Compound, Symmetry, Case, Theory, Calculated energy band gap [eV]
orthorhombic Co3SiP5, Pmn21, treated as non-magnetic, DFT (r2SCAN), 0.00
trigonal In2GeSiO6, P-31c, -, hybrid DFT (HSE06), 3.88
rhombohedral KZn(BH4)3, R3, -, hybrid DFT (HSE06), 7.34
TlPd2Se3, P-3m1, -, DFT (r2SCAN), 0.22